Compound & Space group & Theory & Result \\
\hline
AlNi$_{5}$Sc$_{4}$ & P4/mmm & r²SCAN & interband ε2 (0.5 eV) 55; interband ε2 (0.75 eV) 24; interband ε2 (1 eV) 14; interband ε2 (1.25 eV) 11; interband ε2 (1.5 eV) 9.1; interband ε2 (2 eV) 8.9 \\
Y$_{2}$EuS$_{4}$ & Pnma & r²SCAN & site moments (Eu) 6.78 μB \\
InAgZr$_{4}$ & Cmmm & r²SCAN & mean Bader charge (Zr) 0.47 e; mean Bader charge (Ag) -1.08 e; mean Bader charge (In) -0.80 e \\
HgNpS$_{2}$O$_{8}$ & P-3m1 & r2SCAN+rVV10 & mean electron mass 6.50 m_e \\